hydroxylated monoclinic ZrO2(-111) with 4.5×10¹⁴ cm⁻² bridging OH groups, reaction O-H* + GaMe3 → O-GaMe2* + CH4 (first ligand exchange), 1.33 nm² cell by ωB97M-V//r2SCAN+rVV10 (remark: not checked against measurements) → adsorption energy before reaction (negative if bound) -1.37 eV, reaction energy (from the separated reactants to the separated products) -0.99 eV, reaction energy (from the separated reactants to the separated products, at the best site found) -1.90 eV, reaction energy (from the separated reactants to the adsorbed products, before desorption) -1.24 eV, desorption energy of the gaseous product 0.26 eV